| formula | symmetry | method | density of states within about 0.4 eV of the Fermi level [states/eV per atom] |
|---|---|---|---|
| Zn2NiCoZr2Sc2 | #107 | WC | 0.830 |
| Zr3Y3Sb2As4 | #2 | vdW-DF3-opt1 | 0.438 |